formula; symmetry; case; theory; result
ZrVS3Se; Pm; -; PBEsol+DMFT; "largest long-lived d-shell local moment in the paramagnetic state 0.982 Bohr magnetons; maximum instantaneous local moment of a d shell 1.942 Bohr magnetons; quasiparticle mass enhancement factor m*/mb 1.810"
MnReB8; P2/m; -; PBEsol+DMFT; "largest long-lived d-shell local moment in the paramagnetic state 0.460 Bohr magnetons; maximum instantaneous local moment of a d shell 1.818 Bohr magnetons; quasiparticle mass enhancement factor m*/mb 1.446"
PtCo3Ga4; R3; fixed PtPd3Ga4 cell; PBEsol+DMFT; "largest long-lived d-shell local moment in the paramagnetic state 0.612 Bohr magnetons; maximum instantaneous local moment of a d shell 1.519 Bohr magnetons; quasiparticle mass enhancement factor m*/mb 2.044"
VH4; Cccm; -; PBEsol+DMFT; "largest long-lived d-shell local moment in the paramagnetic state 0.456 Bohr magnetons; maximum instantaneous local moment of a d shell 1.864 Bohr magnetons; quasiparticle mass enhancement factor m*/mb 1.572"
MoBr4; C2/m; -0.8% uniaxial deformation along [001]; PBEsol+DMFT; "largest long-lived d-shell local moment in the paramagnetic state 0.797 Bohr magnetons; maximum instantaneous local moment of a d shell 1.878 Bohr magnetons; quasiparticle mass enhancement factor m*/mb 1.648"
MnBAsO; Pmc21; P = 6 GPa; PBEsol+DMFT; "largest long-lived d-shell local moment in the paramagnetic state 3.799 Bohr magnetons; maximum instantaneous local moment of a d shell 3.926 Bohr magnetons"
Mn3NbZn8; P3m1; P = 5 GPa; PBEsol+DMFT; "largest long-lived d-shell local moment in the paramagnetic state 3.500 Bohr magnetons; maximum instantaneous local moment of a d shell 3.623 Bohr magnetons"
RbCoCrF6; P312; -; PBEsol+DMFT; "largest long-lived d-shell local moment in the paramagnetic state 2.930 Bohr magnetons; maximum instantaneous local moment of a d shell 3.011 Bohr magnetons"
Ni7Si; Fm-3m; -; PBEsol+DMFT; "largest long-lived d-shell local moment in the paramagnetic state 0.260 Bohr magnetons; maximum instantaneous local moment of a d shell 1.042 Bohr magnetons; quasiparticle mass enhancement factor m*/mb 1.840"
CaCoGe; P4/nmm; -; PBEsol+DMFT; "largest long-lived d-shell local moment in the paramagnetic state 0.231 Bohr magnetons; maximum instantaneous local moment of a d shell 1.407 Bohr magnetons; quasiparticle mass enhancement factor m*/mb 1.277"
CsScMnI6; P312; -1.5% (0001) biaxial strain; PBEsol+DMFT; "largest long-lived d-shell local moment in the paramagnetic state 4.839 Bohr magnetons; maximum instantaneous local moment of a d shell 4.855 Bohr magnetons"
RuCrCoGa; F-43m; -; PBEsol+DMFT; "largest long-lived d-shell local moment in the paramagnetic state 2.165 Bohr magnetons; maximum instantaneous local moment of a d shell 2.766 Bohr magnetons"